First-principles data

Sc,V-codoped polar orthorhombic ZrO2 (Pca2₁) with 6.25% Sc and 6.25% V on the cation sites, at zero stress, one Zr28Sc2V2O64 SQS realization, spatially uniform switching, roles of polar and spacer layers exchanged by r²SCAN+rVV10 (remark: this method missed its lab check; real films switch at far lower fields) => intrinsic coercive field from the maximum slope of the switching path, forward 5.3 MV/cm, Ec (intrinsic, max. path slope, backward) 6.7 MV/cm
polar orthorhombic (Pca21) HfO2 with Sn on 6.25% of the cation sites, (111) film with εxx = εyy = 0% in the film plane, one Hf30Sn2O64 SQS supercell, homogeneous reversal, former spacer layers carrying the polarization afterwards and former polar layers acting as spacers by r²SCAN+rVV10 (remark: this method missed its lab check; real films switch at far lower fields) => intrinsic coercive field from the maximum slope of the switching path, forward 14.1 MV/cm, Ec (intrinsic, max. path slope, backward) 14.1 MV/cm
polar o-ZrO2 with 6.25% of the cations replaced by Lu and 1.56% of the O sites left vacant as compensation, uniform cation-plane-crossing switching path through Pbcm (oxygen crosses), (111) film, ε_biax = +2%, one quasirandom Zr30Lu2O63 cell by r2SCAN meta-GGA (remark: the same calculation in r2SCAN+rVV10 missed its lab check; real films switch at far lower fields) => intrinsic coercive field from the maximum slope of the switching path, forward 17.2 MV/cm, Ec (intrinsic, max. path slope, backward) 16.1 MV/cm
wurtzite AlN alloyed with Dy at 25% of the cation sites, zero stress, one Al36Dy12N48 SQS supercell, coherent switching path through the planar layered-hexagonal structure by r²SCAN+rVV10 (remark: this method missed its lab check; real films switch at far lower fields) => intrinsic coercive field from the maximum slope of the switching path, forward 28.4 MV/cm, Ec (intrinsic, max. path slope, backward) 26.0 MV/cm